{"compound": "MgHgSn2As3P", "space_group": "No. 1", "system": "+2.25% (001) biaxial strain", "method": "PBEsol", "frequency of the lowest Γ-point optical mode (negative values denote imaginary frequencies) [cm-1]": 37.86}
{"compound": "SrFeOsO6", "space_group": "No. 149", "method": "r2SCAN", "enthalpy of formation [eV/atom]": -1.7}
{"compound": "YTi2Mn3", "space_group": "No. 123", "system": "in the YTi2Ru3 lattice", "method": "PBEsol", "remark": "doubtful", "computed energy gap [eV]": 0.0}
{"compound": "KAgO2", "space_group": "No. 63", "method": "PBEsol", "highest Gamma-point phonon wavenumber of the calculated cell [cm-1]": 589.2}